Calculated properties

LaYGaSi (space group Amm2) / r2SCAN / theoretical bandgap energy 0.0 eV
intermetallic MgZn10In (space group Pmmm, no. 47) / r2SCAN / theoretical bandgap energy 0.0 eV
hexagonal Pd2Si / HSE06 / theoretical bandgap energy 0.0 eV; vs observed: band gap = 0 eV (a metal, no gap)
barium silver indium selenide BaAgInSe3 (space group P21/m, no. 11) / HSE06 / theoretical bandgap energy 1.3 eV
CsV2O4(IO3)3 (space group Ima2, no. 46) / HSE06 / theoretical bandgap energy 2.7 eV
Li2CePN (space group I4/mcm, no. 140) / HSE06 / theoretical bandgap energy 0.8 eV
terbium protactinium selenide TbPaSe4 (space group C2/m, no. 12) / HSE06 (remark: 4f levels left out) / theoretical bandgap energy 1.9 eV
SrSbO2Cl (space group Cmcm, no. 63) / HSE06 / theoretical bandgap energy 4.2 eV
potassium thallium iodide K3Tl4I8 (space group C2/m, no. 12) / HSE06 / theoretical bandgap energy 0.3 eV
vanadium cobalt arsenide VCoAs (space group F-43m, no. 216) / r2SCAN / theoretical bandgap energy 0.0 eV
CsScSnI6 (space group P312) / HSE06 / theoretical bandgap energy 3.0 eV
Ba2PaO3N (space group Immm) / r2SCAN / theoretical bandgap energy 2.0 eV
rubidium platinum hydride Rb2PtH2 (space group R-3m, no. 166) / HSE06 / theoretical bandgap energy 3.2 eV
lithium calcium lutetium fluoride Li2CaLuF8 (space group I-4, no. 82) / HSE06 / theoretical bandgap energy 0.0 eV
C26H20N2S6 (space group P-1, no. 2) / HSE06 / theoretical bandgap energy 1.1 eV
Ca6Ge5N2 (space group Pmmn, no. 59) / HSE06 / theoretical bandgap energy 0.0 eV
rubidium aluminum antimonide Rb2Al2Sb3 (space group C2/m, no. 12) / HSE06 / theoretical bandgap energy 0.0 eV
lead nickel protactinium sulfide Pb2NiPaS5 (space group Cmc21, no. 36) / HSE06 / theoretical bandgap energy 1.7 eV
rubidium zinc uranium sulfide Rb2ZnU3S8 (space group R3m, no. 160) / r²SCAN+rVV10 / theoretical bandgap energy 0.4 eV
palladium platinum germanide PdPtGe4 (space group Pnc2, no. 30) / r2SCAN / theoretical bandgap energy 0.0 eV
zinc beryllium selenide ZnBeSe2 (space group I-42d, no. 122) / HSE06 / theoretical bandgap energy 3.6 eV
ordered Hg0.25Cd0.75Cl2 (space group R-3m, no. 166) / HSE06 / theoretical bandgap energy 3.8 eV
radium platinum thorium oxide Ra2PtThO6 (space group Fm-3m, no. 225) / HSE06 / theoretical bandgap energy 3.9 eV
C12H12NO2P (space group P21, no. 4) / HSE06 / theoretical bandgap energy 4.9 eV